ordered Sn0.25Ge0.5Si0.25O2 in P2/m by RPBE -> mh* (harmonic average over directions) 1.460 m0
Li2CaGeO4 in I-42m, -1% biaxial strain in the (001) plane by DFT-PBEsol (remark: doubtful) -> mh* (harmonic average over directions) 2.774 m0
alpha-SeBr, external pressure of 8 GPa by rev-vdW-DF2 (remark: doubtful) -> mh* (harmonic average over directions) 0.480 m0
Cd6Te5Se in P31m by DFT-r2SCAN -> mh* (harmonic average over directions) 0.247 m0
Cd2SSe in R3m by r²SCAN+D4 -> mh* (harmonic average over directions) 0.312 m0
CsRbSiBrI5 in Imm2, +1.6% biaxial strain in the (001) plane by DFT-PBE (remark: doubtful) -> mh* (harmonic average over directions) 0.942 m0
ordered Sn0.5Si0.5C in P3m1, biaxial ε∥ = -2.4%, (0001) plane by DFT-PBEsol -> mh* (harmonic average over directions) 0.462 m0
CsCa2Nb3O10 in P4/mmm by DFT-PBEsol (remark: doubtful) -> mh* (harmonic average over directions) 2.250 m0
Ca2TiGeN4 in I-4 by DFT-PBEsol -> mh* (harmonic average over directions) 2.022 m0
GaAlO3 in R3c by DFT-PBEsol -> mh* (harmonic average over directions) 1.476 m0
SrPbZr2O6 in I-42m, +3% (001) biaxial strain, out-of-plane dimension fixed by DFT-PBEsol -> mh* (harmonic average over directions) 1.739 m0, ΔE vs. the undeformed cell 24.64 meV/atom, mean biaxial stress (tension positive) 8.935 GPa
elpasolite-type Cs2AgInF6, [001] axis strained by +3%, remaining dimensions unchanged by DFT-r2SCAN (remark: doubtful) -> mh* (harmonic average over directions) 2.117 m0